Computed values

* bare Ru(0001), tricarbonyl(trimethylenemethane)ruthenium adsorbed on a full inhibitor layer of (dimethylamino)trimethylsilane (bound by SiMe3(NMe2) → SiC5H14N* + ½ H2; 1.9 per nm²), less one molecule per cell,, 1.57 nm² cell, gas at 10 Pa: transition-state theory on optB88-vdW//r2SCAN+rVV10 (remark: not checked against measurements; with estimated vibrations) log10 θ_mol,eq (fractional, non-reactive) at 250 °C 0.0